Computed values

We ran HSE06 on the (100) surface of Cu3In (I4/mmm) (7.6 Å film) and found that its calculated band gap is 0.00 eV.

We ran r2SCAN on Ni2RhCr (No. 123) (remark: doubtful) and found that its density of states within about 0.4 eV of the Fermi level is 1.062 states/eV per atom, its spin polarisation near the Fermi level is 69.92 % and its largest spin moment on one atom is 2.752 μB.